When cubic CaTiF6 in Fm-3m, No. 225 (-1% biaxial strain parallel to (001)) is calculated with WC (remark: doubtful), the mean electron effective mass is 4.12 electron masses.

When hexagonal HgSnSeTe in P63mc, No. 186 is calculated with rev-vdW-DF2 (remark: doubtful: the gap is so narrow that the bands may be inverted), the mean electron effective mass is 0.30 electron masses.

We ran HISS on monoclinic Ge3Sn2Se2Te3 in C2/m, No. 12 (remark: doubtful: the gap is so narrow that the bands may be inverted) and found that its mean electron effective mass is 0.12 electron masses.

We ran HSE12 on orthorhombic Be3ZnTe3S in Ima2, No. 46 and found that its mean electron effective mass is 0.31 electron masses.

We ran HLE17 on orthorhombic Cd3GeS3Te in Amm2, No. 38 (-3% biaxial strain parallel to (001)) and found that its mean electron effective mass is 0.41 electron masses.

We ran r2SCAN meta-GGA on tetragonal Al7N2P5 in I-4m2, No. 119 (lattice fixed to that of Ga7N2P5) and found that its mean electron effective mass is 0.28 electron masses.

When monoclinic C10H8N6 in P21, No. 4 (at p = 0.5 GPa) is calculated with DFT-LDA, the mean electron effective mass is 3.74 electron masses.

When trigonal GaAl3B2N6 in P3m1, No. 156 (at p = 5 GPa) is calculated with DFT (PBEsol) (remark: doubtful), the mean electron effective mass is 0.70 electron masses.

When tetragonal CaAl2S4 in I422, No. 97 (uniaxial strain ∥ [100]: +0.8%) is calculated with DFT (PBEsol), the mean electron effective mass is 0.48 electron masses.

When SO2 in Aea2 (at 6 GPa) is calculated with HSE12s, the mean electron effective mass is 1.51 electron masses.

When rhombohedral Pb3CdTe4 in R-3m, No. 166 (+1.2% biaxial strain parallel to (0001)) is calculated with HSE06 hybrid DFT, the mean electron effective mass is 0.14 electron masses.

When Cd2AlIn3S8 in R-3m is calculated with BEEF-vdW, the mean electron effective mass is 0.14 electron masses.

When okayamalite (Ca2B2SiO7) (uniaxial ε_[100] = +2%, ε⊥ = 0) is calculated with DFT-LDA, the mean electron effective mass is 0.57 electron masses.

When orthorhombic LiCN in Pnma, No. 62 is calculated with HSE06 hybrid DFT, the mean electron effective mass is 1.33 electron masses.

We ran r2SCAN meta-GGA on triclinic SnSiGeO6 in P1, No. 1 (+2.4% biaxial strain parallel to (010)) and found that its mean electron effective mass is 0.48 electron masses.

When Sr4Hf3O10 in I4/mmm (at 15 GPa) is calculated with DFT (PBEsol), the mean electron effective mass is 0.45 electron masses.